DFT results

Formula & Symmetry & Case & Functional & DOS near E$_F$ (about ±0.4 eV) [states/eV per atom] \\
\hline
Co$_2$NiSi$_6$ & C2/m, no. 12 & neutral V$_{\mathrm{Co}}$, 36-atom host supercell & r²SCAN & 0.201 \\
Ga$_2$AlAs$_2$N & Pm, no. 6 & - & PW91 & 0.100 \\
PtNi$_3$Al$_4$ & P4/mmm, no. 123 & - & GGA-PBE & 0.415 \\
HfTi$_3$N$_4$ & Pmmm, no. 47 & - & GGA-PBE & 0.408 \\